| Compound | Symmetry | Method | Mean atomic volume [A^3/atom] |
|---|---|---|---|
| ordered Ba0.5Ca1.5Ge | Pmc21, No. 26 | r²SCAN+D3(BJ) | 30.1 |